compound & functional & shortest bond from adsorbate N to surface Si [Å] & shortest bond from adsorbate Si to surface Mo [Å] & shortest bond from adsorbate Si to surface Si [Å] & shortest bond from adsorbate I to surface Si [Å] & C-N bond length within the adsorbate [Å] & N-Si bond length within the adsorbate [Å] \\
\hline
SiI2N(CH3)2 adsorbed on Si-terminated hexagonal MoSi2(10-11) & rev-vdW-DF2 & 2.04 & 2.48 & 2.73 & 3.06 & 1.49 & 1.95 \\